## (001)-oriented CaZnP surface in C2/m, No. 12, d_slab = 6.3 Å
PBEsol results
electron affinity: 2.1 eV

## Sn3S4Se2 in C2/m, No. 12, two-dimensional structure, layer count 2
PBEsol+D3(BJ) results
electron affinity: 5.3 eV

## (11-20)-oriented In2Al2PAs3 surface in P3m1, No. 156, d_slab = 4.1 Å
PBEsol results
electron affinity: 3.7 eV

## CsAuTe, thin film exposing the (001) face, thickness ~14 Å, K replacing the outermost Cs atoms
HSE06 results
electron affinity: 2.7 eV

## GeSb2Se4 in R3m, No. 160, two-dimensional structure, 1 ML
HSE03 results
remark: doubtful
electron affinity: 5.5 eV

## (100)-oriented RbNaSe surface in P4/nmm, No. 129, d_slab = 7.2 Å
HSE06 results
electron affinity: 2.0 eV

## (10-10)-oriented Zn6Se5Te surface in P31m, No. 157, d_slab = 18.1 Å
LDA results
electron affinity: 4.4 eV

## (100)-oriented CdSnZn2Te4 surface in I-4, No. 82, d_slab = 9.8 Å
HSE06 results
electron affinity: 4.2 eV